First-principles data

wurtzite GaN with In on 16.7% of the cation sites, (0001) film at -1% biaxial strain, one quasi-random Ga40In8N48 cell, lowest unconstrained path found for polarization reversal in 48 formula units by DFT-PBEsol (remark: not checked against measurements) → switching barrier 115.3 meV per formula unit
Be-substituted wurtzite ZnO (25% cation-site substitution), (0001) film at 0% biaxial strain, one quasi-random Zn36Be12O48 cell, lowest unconstrained path found for polarization reversal in 48 formula units by DFT (LDA) (remark: not checked against measurements) → switching barrier 54.3 meV per formula unit
wurtzite-structure AlN containing 16.7 at.% zinc and 16.7 at.% titanium relative to total cations, (0001) film at 0% biaxial strain, one quasi-random Al32Zn8Ti8N48 cell, lowest unconstrained path found for polarization reversal in 48 formula units by DFT (LDA) (remark: not checked against measurements) → switching barrier 90.5 meV per formula unit
Pca2₁ ZrO₂ with Y on 6.25% and V on 6.25% of the cation sites, stress-free, one quasi-random Zr28Y2V2O64 cell, uniform polarization reversal with oxygen crossing the cation planes, through Pbcm by DFT-PBEsol (remark: not checked against measurements) → switching barrier 110.8 meV per formula unit, energy of the reversed state relative to the start, with the dopants left in place 6.3 meV per formula unit, spontaneous polarization (half the charge switched along c) 76.4 μC/cm²
wurtzite-structure Al₀.₇₅Sc₀.₂₅N containing 2.08 at.% calcium and 2.08 at.% silicon relative to total cations, stress-free, one quasi-random Al34Sc12SiCaN48 cell, lowest unconstrained path found for polarization reversal in 48 formula units by DFT-r2SCAN (remark: not checked against measurements) → switching barrier 71.0 meV per formula unit
Pca2₁ Hf₀.₅Zr₀.₅O₂ with Al on 6.25% and Ta on 6.25% of the cation sites, (001) film at -2% biaxial strain, one quasi-random Hf14Zr14Al2Ta2O64 cell, lowest unconstrained path found for polarization reversal in 32 formula units by r2SCAN+rVV10 (remark: not checked against measurements; the path passes a structure below both polar states) → switching barrier 35.4 meV per formula unit
vacancy-compensated Gd-doped Pca2₁ HfO₂, Gd on 6.25% of cation sites and vacancies on 1.56% of O sites, (001) film at 0% biaxial strain, one quasi-random Hf30Gd2O63 cell, uniform polarization reversal through the tetragonal structure by DFT-PBEsol (remark: not checked against measurements) → switching barrier 68.0 meV per formula unit, energy of the reversed state relative to the start, with the dopants left in place 20.9 meV per formula unit, spontaneous polarization (half the charge switched along c) 49.3 μC/cm²
wurtzite-structure AlN containing 8.33 at.% magnesium and 8.33 at.% titanium relative to total cations, (0001) film at +1% biaxial strain, one quasi-random Al40Mg4Ti4N48 cell, lowest unconstrained path found for polarization reversal in 48 formula units by DFT (LDA) (remark: not checked against measurements) → switching barrier 76.3 meV per formula unit
w-AlN with 6.25% Zr and 2.08% compensating vacancies on the cation sublattice, (0001) film at +1% biaxial strain, one quasi-random Al44Zr3N48 cell, uniform polarization reversal through the layered hexagonal structure by DFT-PBEsol (remark: not checked against measurements) → switching barrier 228.5 meV per formula unit, energy of the reversed state relative to the start, with the dopants left in place 0.1 meV per formula unit, spontaneous polarization (half the charge switched along c) 118.8 μC/cm²
wurtzite-structure AlN containing 16.7 at.% magnesium and 16.7 at.% titanium relative to total cations, (0001) film at -1% biaxial strain, one quasi-random Al32Mg8Ti8N48 cell, uniform polarization reversal through the layered hexagonal structure by DFT-PBEsol (remark: not checked against measurements) → switching barrier 292.2 meV per formula unit, energy of the reversed state relative to the start, with the dopants left in place -1.2 meV per formula unit, spontaneous polarization (half the charge switched along c) 128.8 μC/cm²
wurtzite-structure AlN containing 16.7 at.% calcium and 16.7 at.% silicon relative to total cations, (0001) film at -1% biaxial strain, one quasi-random Al32Ca8Si8N48 cell, lowest unconstrained path found for polarization reversal in 48 formula units by HSE06 on r2SCAN+rVV10 geometries (remark: not checked against measurements) → switching barrier 68.5 meV per formula unit
wurtzite-structure GaN containing 16.7 at.% magnesium and 16.7 at.% zirconium relative to total cations, (0001) film at 0% biaxial strain, one quasi-random Ga32Mg8Zr8N48 cell, uniform polarization reversal through the layered hexagonal structure by HSE06 on r2SCAN+rVV10 geometries (remark: not checked against measurements) → switching barrier 337.0 meV per formula unit
Co-substituted wurtzite ZnO (4.17% cation-site substitution), stress-free, one quasi-random Zn46Co2O48 cell, uniform polarization reversal through the layered hexagonal structure by r2SCAN+rVV10 (remark: not checked against measurements; a structure has almost no gap, so the k-mesh may be too coarse) → switching barrier 107.9 meV per formula unit, energy of the reversed state relative to the start, with the dopants left in place 0.0 meV per formula unit
anion-doped polar o-HfO₂ with 3.12% of the anion sites occupied by N and 1.56% of the O sites vacant as charge compensation, (111) film at +2% biaxial strain, Hf32O61N2 cell, uniform polarization reversal with the polar and spacer layers swapping roles by HSE06 on r2SCAN+rVV10 geometries (remark: not checked against measurements; may be too low, as this method's own top may lie elsewhere; another path to the same state is lower) → switching barrier 53.0 meV per formula unit
Pca2₁ ZrO₂ with Ge on 3.12% and Sn on 3.12% of the cation sites, stress-free, one quasi-random Zr30GeSnO64 cell, lowest unconstrained path found for polarization reversal in 32 formula units by DFT-PBEsol (remark: not checked against measurements) → switching barrier 17.4 meV per formula unit
ZrO₂ in space group Pca2₁ (No. 29), (101) film at -3% biaxial strain, lowest unconstrained path found for polarization reversal in 32 formula units by r2SCAN+rVV10 (remark: not checked against measurements) → switching barrier 29.0 meV per formula unit